DFT results

Formula  Space group  Case  Theory  Remark  Result
TaNiSi  P-62m  neutral Ta vacancy, 27-atom cell, from the pure elements  HSE06 hybrid DFT  doubtful: it includes the strain energy of another functional's geometry  E_form 1.70 eV
B2NP(1 1 0) surface  Pmc21, #26  10.0 Å film  HSE06 hybrid DFT  -  surface energy σ 0.45 J/m²
Sc10C2NCl15  P1, #1  -  BLYP  -  N(E) within ~0.4 eV of EF 0.394 states/eV per atom
Hf3ZrTaS10  P3m1  -  r2SCAN+D3(BJ)  -  N(E) within ~0.4 eV of EF 0.207 states/eV per atom
ScZrGa4(0 1 0) surface  Imm2, #44  6.6 Å film  rev-vdW-DF2  -  work function Φ 4.56 eV
Ga6P2As3Sb  Pmm2  neutral P vacancy, 24-atom cell  HSE06 hybrid DFT  doubtful  cell spin magnetic moment 0.000 Bohr magnetons; highest spin moment of any atom 0.000 Bohr magnetons
Ti2TaNi2Al5  P4/mbm  -  PET-OMat-S (machine-learned potential)  -  volume per atom 15.0 Å^3/atom
Co3AuN  Pm-3m, #221  neutral Au vacancy (V_Au), 35-atom cell  DFT (PBEsol)  -  N(E) within ~0.4 eV of EF 1.089 states/eV per atom; spin polarization P close to the Fermi level -63.38 %; cell spin magnetic moment 30.22 Bohr magnetons; highest spin moment of any atom 1.406 Bohr magnetons
AgCu5(0 1 0) surface  Amm2, #38  3.9 Å film  r2SCAN meta-GGA  -  surface energy σ 1.53 J/m²
Ta4V2C3  P3m1, #156  neutral Ta self-interstitial (Ta_i), 36-atom cell, from the pure elements  r2SCAN meta-GGA  -  E_form 10.61 eV
LiCN (lithium cyanide)  Pnma, #62  (0 1 0) facet, 9.1 Å film  HSE12  -  calculated Eg (direct) 8.030 eV
B1 scandium monophosphide  -  Te replacing P (Te_P), 1 in 27  r2SCAN meta-GGA  -  N(E) within ~0.4 eV of EF 0.119 states/eV per atom
Pb2CdTe3  Immm  (001) surface, 19.9 Å film  HISS  -  E_vac − E_CBM 4.17 eV
ZrAu(1 1 0) surface  P4/nmm, #129  12.4 Å film  r2SCAN+SOC  -  work function Φ 4.27 eV
TeSO4  Ima2  -  MACE-MPA-0 (machine-learned potential)  -  incompressibility 34 GPa
Ta2PdS6  C2/m, #12  Ge replacing S (Ge_S) (site 3 of 3), 1 in 18  rVV10  -  energy of substitution 2.36 eV